First-principles data

Formula  Space group  System  Functional  Remark  Result
Cs6B2AsP3  P1  -  MACE-MPA-0 (machine-learned potential)  -  formation energy from the elements -0.4 eV/atom
magnesium vanadium oxide Mg₂VO₃  C2/m  -  DFT-r2SCAN  doubtful  hole effective mass (harmonic mean over directions) 2.652 mₑ
CdHgZn₂Te₂Se₂  P2  -  vdW-DF3-opt1  -  cell volume per atom 28 Å³/atom
LaMn₂Ga₂ intermetallic  I4/mmm  -  PET-OMat-S (machine-learned potential)  not the ground state  C44 45.91 GPa; isotropic Poisson ratio (VRH) 0.251; longitudinal acoustic velocity (polycrystalline average) 3.550 km s⁻¹; transverse elastic wave velocity in the polycrystal 2.049 km s⁻¹; Debye temperature derived from elastic moduli 251.1 K
AuCuAg intermetallic  P3m1  -  MACE-MPA-0 (machine-learned potential)  without LO-TO splitting  highest phonon wavenumber at q = 0 (without LO–TO splitting) 154 cm-1
AgCu intermetallic  Pm-3m  constrained to the PdCu lattice  DFT-r2SCAN  -  electron-phonon interaction constant lambda 0.208; 300 K electron mean free path 36.80 nm
ZnAlSbTe  R3m  -  PBEsol+D3  doubtful: it includes the strain energy of another functional's geometry  formation energy from the elements -0.2 eV/atom
Sc2Mn2Ni3Rh  Fmmm  -  DFT-HSE06  doubtful: the cell isn't fully relaxed  formation energy from the elements -0.6 eV/atom
yttrium palladium arsenide YPdAs  F-43m  constrained to the YPdSb lattice  PET-MAD-S 1.6+D3(BJ) (machine-learned potential)  without LO-TO splitting  highest phonon wavenumber at q = 0 (without LO–TO splitting) 154 cm-1
BaPt2Zn2  I4/mmm  at 2 GPa  DFT-PBEsol  -  cell volume per atom 20 Å³/atom
PtSiS  Pca21  at 15 GPa  evGW0@r2SCAN  -  calculated Eg 2.4 eV
K2BaMo2O8  R-3m  +1% uniaxial strain along [1-100]  DFT-r2SCAN  -  lowest optical-branch frequency at the BZ center (negative for an imaginary mode) -29.73 cm-1; orientationally averaged electronic relative permittivity εr,∞ 2.932; long-wavelength refractive index n∞ averaged over polarisation directions 1.712
Zn₃AsCl₂I  Pm  -  DFT-r2SCAN  -  formation energy from the elements -0.9 eV/atom
lanthanum aluminum silicide LaAlSi  P-6m2  constrained to the LaAlGe lattice  DFT (LDA)  -  lowest optical-branch frequency at the BZ center (negative for an imaginary mode) 100.5 cm-1
MgCdSSe  P3m1  at 3 GPa  DFT-HSE06  -  calculated Eg 2.3 eV
Hf2SnBiSb2  Cm  -  DFT-PBEsol  -  average DOS within approximately ±0.4 eV of the Fermi level 0.381 states/eV per atom; arithmetic mean of the Voigt and Reuss shear moduli 45.49 GPa; Young's modulus (Voigt–Reuss–Hill average) 117.3 GPa; highest Γ-point phonon frequency of the simulation cell 206.3 cm-1; mixing energy relative to Hf₂SnSb₃ and Hf₂SnBi₃ in the P-4m2 structure 16.13 meV per atom; isotropic Poisson ratio (VRH) 0.290
LaAu₂ZnGa intermetallic  I-4m2  -  PET-OMat-S (machine-learned potential)  doubtful: it relaxed to a cell whose proportions differ from the given one's by over 8%  cell volume per atom 22 Å³/atom
rhodium aluminum iodide RhAlI₆  C2  -  DFT (LDA)  -  hole effective mass (harmonic mean over directions) 1.147 mₑ; arithmetic mean of the Voigt and Reuss shear moduli 13.42 GPa; Young's modulus (Voigt–Reuss–Hill average) 33.54 GPa; isotropic Poisson ratio (VRH) 0.250
magnesium copper tin telluride MgCu₂SnTe₄  I-4  -  DFT-r2SCAN  doubtful: the gap is so narrow that the bands may be inverted  hole effective mass (harmonic mean over directions) 0.138 mₑ
Rb2WO2F4  C2/m  -  DFT-HSE06  -  cell volume per atom 18 Å³/atom
In₄Al₂NSbAs₄  Pm  -  PBEsol+D3(BJ)  doubtful: it includes the strain energy of another functional's geometry  mixing energy relative to In₄Al₂NSb₅ and In₄Al₂NAs₅ in the Pm structure 15.67 meV per atom
ZnAl₂GeN₄  Pm  -  LMBJ  -  calculated Eg 2.5 eV
Sc2NiIn  P4/mmm  -  DFT (LDA)  -  average DOS within approximately ±0.2 eV of the Fermi level 0.639 states/eV per atom; average Fermi velocity 4.386 10⁵ m/s
BaAg₂Sn intermetallic  R-3m  -  DFT-HSE06  -  formation energy from the elements -0.4 eV/atom